DFT results

MgCu2-type CaAl2 by DFT (PBEsol) (remark: doubtful) -> ΔH_f -0.3 eV/atom; vs experiment: formation enthalpy = -100 kJ/mol
orthorhombic Ti3NbSi4 (space group Pmmm, #47) by PET-MAD-S 1.6 (machine-learned potential) -> ΔH_f -0.5 eV/atom
trigonal ScGe2SbS5 (space group P3m1, #156) by r2SCAN+rVV10 -> ΔH_f -0.8 eV/atom
BaCdSbF (space group P4/nmm) by DFT (PBEsol) -> ΔH_f -1.9 eV/atom
trigonal NbW2 (space group P-3m1, #164) by DFT (r2SCAN) -> ΔH_f 0.4 eV/atom
InGa2N3 (space group C222) by DFT (r2SCAN) -> ΔH_f -0.4 eV/atom
hexagonal CaHgGeSb2 (space group P-6m2, #187) by PET-OMAD-S (machine-learned potential) -> ΔH_f -0.2 eV/atom
tetragonal LiCaSb (space group P4/nmm, #129) by PET-OMat-S+D3(BJ) (machine-learned potential) -> ΔH_f -1.0 eV/atom